Within DFT (r2SCAN), Zn₂MgSe₃ (Cc, no. 9) is found to have a LTC in the direction of easiest heat flow at 300 K from the phonon Boltzmann equation at the r2SCAN level of 12.28 W/m·K. ZnCu₂SiTe₂S₂ (C2, no. 5) was studied in DFT (r2SCAN), where its LTC in the direction of easiest heat flow at 300 K from the phonon Boltzmann equation at the r2SCAN level equals 6.11 W/m·K. Within r2SCAN+rVV10, Cd₂MgSe₂S (Cmc2₁, no. 36) is found to have a LTC in the direction of easiest heat flow at 300 K from the phonon Boltzmann equation at the r2SCAN level of 4.45 W/m·K. Within DFT (r2SCAN), β-lithium orthotantalate (C2/c, no. 15) is found to have a LTC in the direction of easiest heat flow at 300 K from the phonon Boltzmann equation at the r2SCAN level of 3.05 W/m·K.